DFT results

HfZrN (P3m1) | TM | DOS within ~0.2 eV of EF: 0.903 states/eV per atom | Fermi-surface average of vF: 2.709 10⁵ m/s | direction-averaged ωp: 3.974 eV | free-carrier plasma energy in the ab plane: 3.833 eV | Drude plasma energy ħω_p along the c axis: 4.242 eV | direction-averaged ρλ: 10.41 10⁻¹⁶ Ω m²
YTl2BiSe2S2 (#10) | DFT-r2SCAN | formation energy: -1.10 eV atom⁻¹
Sr2MgCrO6 (#87) | DFT-r2SCAN | formation energy: -2.61 eV atom⁻¹
BaCaAsF (P4/nmm) | SevenNet-l3i5+D3(BJ) (machine-learned potential) | lowest Γ-point phonon frequency excluding acoustic modes (imaginary reported as negative): 28.82 1/cm